Calculated properties

According to DFT-r2SCAN, a Hf_Ge center in rutile germanium(IV) oxide has a Bader charge of the Hf atom (defect charge 0) of 2.75 e.
At the r2SCAN+rVV10 level, Al-W co-doped m-ZrO₂ (P21/c), 6.25 cat% Al and 3.12 cat% W (fully relaxed, single Zr₂₉Al₂WO₆₄ SQS) shows a mean static permittivity (at fixed strain) of 20.0, a lowest principal static permittivity (at fixed strain) of 16.3, a middle principal static permittivity (at fixed strain) of 20.8 and a highest principal static permittivity (at fixed strain) of 22.8.
At the optB88-vdW//rev-vdW-DF2 level, Rh(CH₂CHCHCH₂)* + O* → Rh* + CH₂CHCHCH₂O* on Rh(111) (remark: this method puts whole depositions too far uphill) shows a reaction energy (each species adsorbed separately) of 0.73 eV.
At the binary-encounter-Bethe (BEB) theory on Hartree-Fock orbitals with an ωB97M-V threshold level, gaseous Bi(OMe)2 (name: dimethoxobismuth) (remark: not checked against measurements) shows a total electron-impact ionization cross section at 8 eV of 0.0604 Å², a total electron-impact ionization cross section at 10 eV of 0.427 Å², a total electron-impact ionization cross section at 12 eV of 0.867 Å², a total electron-impact ionization cross section at 15 eV of 2.13 Å², a total electron-impact ionization cross section at 20 eV of 4.68 Å² and a total electron-impact ionization cross section at 30 eV of 8.66 Å².
At the DFT-r2SCAN level, Ag-doped tetragonal (P42/nmc) ZrO₂ with Ag on 6.25% of cation sites and compensating vacancies on 4.69% of O sites (fully relaxed, single Zr₃₀Ag₂O₆₁ SQS) (remark: the same calculation in r2SCAN+rVV10 missed its lab check; the tetragonal cell is distorted, and is tetragonal only on average; functionals disagree widely) shows a mean static permittivity (at fixed strain) of 32.5, a lowest principal static permittivity (at fixed strain) of 26.3, a middle principal static permittivity (at fixed strain) of 34.4 and a highest principal static permittivity (at fixed strain) of 36.7.
At the ωB97M-V/C-PCM//B3LYP-D4 level, the aqueous cleavage of the Si-N bond of Si(OH)3-NHSiH3 (a cluster model of silicon nitride) by water (helped by NH4⁺) (3 further explicit waters, etchant at 1 mol/L, associative path) (remark: this method missed its lab check) shows a Gibbs energy of the reactant complex relative to the separated reactants (25 °C) of 20.6 kJ/mol, a Gibbs energy of the first transition state relative to the separated reactants (Si-O forms and H transfer, 25 °C) of 74.7 kJ/mol, a Gibbs energy of the first intermediate relative to the separated reactants (adduct, 25 °C) of 67.4 kJ/mol, a Gibbs energy of the second transition state relative to the separated reactants (2 H transfers, 25 °C) of 68.1 kJ/mol, a Gibbs energy of the second intermediate relative to the separated reactants (adduct, 25 °C) of 30.1 kJ/mol and a Gibbs energy of the third transition state relative to the separated reactants (Si-N breaks, 25 °C) of 35.3 kJ/mol.
According to ωB97X-D3(BJ), gaseous GaCl3(NHMe2)⁻ (doublet, anion of: trichloro(dimethylamine)gallium) has a Hirshfeld charge on the Ga atom of 0.19 e, a least positive Hirshfeld charge on one Cl atom of -0.45 e, a most positive Hirshfeld charge on one Cl atom of -0.38 e, a Hirshfeld charge on the dimethylamine ligand of 0.07 e, a Hirshfeld spin population on the Ga atom of 0.58 and a lowest Hirshfeld spin population on one Cl atom of 0.09.
At the RPBE//rev-vdW-DF2 level, BHOC(CH3)(CHC(CH3)(O)) adsorbed on Ni(111) (remark: the same calculation in rev-vdW-DF2 missed its lab check) shows a formation energy (against BH3(g), H2O(g), CH4(g) and H2(g)) of 5.21 eV.
At the PBE0-D3(BJ) level, gaseous ZnCl(OiPr) shows a dipole moment of 2.02 D, a HOMO energy of -7.74 eV, a calculated HOMO-LUMO gap of 6.62 eV, a zero-point energy of 259.7 kJ/mol, a standard entropy at 298 K of 380 J/(mol K) and a harmonic wavenumber of the strongest infrared band of 1195 cm-1.
At the ωB97M-V//ωB97X-D3(BJ) level, the gas-phase dissociation SeMe(SH)⁺ → SeMe⁺ + SH (remark: not checked against measurements) shows a dissociation energy at 0 K of 2.96 eV.
At the r2SCAN+rVV10 level, the band of the O-H stretch of OH bonded to Ga (3 modes per cell) on GaN(0001) surface with 75% of the surface Ga sites terminated by OH and 25% by H₂O (1.0 nm² supercell) (remark: not checked against measurements; the slab has an unscreened polarization field) shows an infrared intensity (per cell, field normal to the surface) of 21 km/mol.
According to ωB97M-V/SMD//B3LYP-D4, the intermediate in the aqueous cleavage of the Si-O bond of Si(CH3)3-OSiH3 (a cluster model of a low-k organosilicate) by F⁻ (3 further explicit waters, etchant at 1 mol/L, associative path; at this point: adduct) has a Si-O Wiberg bond order (bond to the leaving group) of 0.45, an intrinsic atomic orbital charge on the central Si of 1.54 e, an intrinsic atomic orbital charge on the leaving O of -1.02 e and a Si-F Wiberg bond order (new bond) of 0.33.
According to PBE0-D3(BJ)//ωB97X-D3(BJ), the gas-phase dissociative electron attachment e⁻ + CuCp(C2Me2) → Cu(C2Me2)⁻ (as loosely held pieces) + Cp (C2Me2: 2-butyne) (remark: not checked against measurements) has a thermochemical threshold energy at 0 K of 2.64 eV.
According to ωB97M-V//r2SCAN+rVV10, BCl₃/hydroxylated m-HfO₂(-111), OH density 2.3 nm⁻² terminal and 2.3 nm⁻² bridging (molecular adsorption, coverage 0.76 nm⁻²) (remark: not checked against measurements; a bond of the surface opens) has an adsorption energy (negative if bound) of -2.46 eV.
According to DFT-PBEsol, the band of the antisymmetric Si-H stretch of SiH3 bonded to Si (one mode per cell) at the reacting site after the step SiH4(g) → SiH3* + H* (at an atom of a step's edge and the lower terrace's nearest (bare Si and bare C); with very narrow terraces) on otherwise H-covered 4H-SiC(000-1) with bilayer steps (2.6 nm² supercell) (remark: the product may have lower forms) has a mean length of the stretching bonds of 1.502 Å.
At the PBEsol ΔSCF on r2SCAN+rVV10 geometries level, a Cl atom (bonded to 3 W of the surface; one of 2 alike) of reacted SiH2Cl2 (split into SiH2 (on W) and 2 × Cl (on W)) on bare W(110) (coverage 0.88 per nm²) (remark: its lab check passed, but had no case like this; other products may be lower) shows a core-level Cl 2p3/2 binding energy (from the Fermi level, calibrated to one measured line) of 199.74 eV.